DFT results

Within PBE0-D3(BJ)//ωB97X-D3(BJ), the gas-phase dissociative electron attachment e⁻ + WCpH2 → WCpH + H⁻ (remark: not checked against measurements; a ground state's spin is unsure) is found to have a thermodynamic threshold energy at 0 K of 2.35 eV.
Within rev-vdW-DF2, Co(CO)3(NO) adsorbed on Si-terminated CoSi2(111) (remark: this method missed its lab check) is found to have an E$_{ad}$ (negative = bound) of -0.39 eV and a reaction energy of formation from solid cobalt and the gases CH$_4$, H$_2$O, NH$_3$ and H$_2$ of 8.21 eV.
Within r²SCAN, chlorine incorporated on the oxygen sublattice (Cl$_{O}$) in C-type yttrium oxide is found to have an unpaired-spin count for q = +1 of 0.0 and an unpaired-spin count for q = 0 of 1.
Within RPBE//rev-vdW-DF2, the elementary step SiCl$_3$CH$_3$* → SiCl$_2$CH$_3$* + Cl* on Si-terminated MoSi$_2$(10$\bar{1}$1) (hexagonal phase) is found to have a transition-state level on the energy profile, with the gas-phase reactant as zero of 1.37 eV.
a freestanding ZrO$_2$ membrane with (101) faces and 8 cation layers, derived from the polar oIII polymorph (Pca2_1) (polar c axis, +3% in-plane biaxial strain, unpassivated) was studied in r2SCAN+rVV10 (remark: not checked against measurements), where its in-plane normal stress of the equally strained bulk along the 5.21 Å lattice vector (positive in tension) equals 11.00 GPa, its in-plane stress perpendicular to the 5.21 Å cell edge in the bulk crystal at the same strain (tensile positive) equals 6.55 GPa and its absolute value of the bulk shear stress τ$_{xy}$ at the film's strain (x along the 5.21 Å lattice vector, z along the film normal) equals 0.04 GPa.
The reaction SiH3Cl(g) → SiH3* + Cl* (dissociative adsorption; the two halves go to facing atoms of two dimer rows) at whichever two nearby dimer atoms give the lowest path (bare Si and bare Si) on clean Si(001)-(2×1) (2.36 nm² surface cell) was studied in r2SCAN+rVV10 (remark: this method missed its lab check on barriers; a state with two lone dangling bonds may have a lower, spin-polarized form; no saddle was found; the barrier from the intact adsorbed state is unknown), where its activation energy from the start of the reaction path equals 0.00 eV.
Randomly placed Si vacancies in Ru2Si (space group Pnma) (6.2 per 100 lattice sites, or 19% of the Si sites) was studied in r2SCAN on PBEsol geometries (remark: many defects may have changed form on relaxing; a cell changed shape, which a film might not allow; not fully relaxed), where its approx. Si share of PDOS(E$_F$) equals 1 % and its approx. Ru share of PDOS(E$_F$) equals 99 %.
Within PBE0-D3(BJ)//ωB97X-D3(BJ), the electron-induced heterolytic cleavage CHFClBr → CFClBr⁺ + H⁻ in the gas phase (remark: not checked against measurements) is found to have a thermodynamic threshold energy at 0 K of 11.46 eV.